Computed values

[r²SCAN] Ag2In2S3Te in C2: volume = 27 Å³/atom